Computed values

crystal  space group  system  functional  remark  substitution energy E_sub [eV]
Mg3N2  Ia-3  Sr substituting for Mg, 1 in 24  DFT-HSE06  doubtful: it includes the strain energy of another functional's geometry  1.94
WRh3  P6_3/mmc, No. 194  Ta_W, 1 in 6  r2SCAN+rVV10  -  -1.47
columbium (Nb)  -  Mn_Nb, 1 in 54  PET-OMat-S (machine-learned potential)  -  0.16
9R-BaRuO3  R-3m  As substituting for Ru (site 2 of 2), 1 in 6  PET-OMAD-S (machine-learned potential)  -  0.11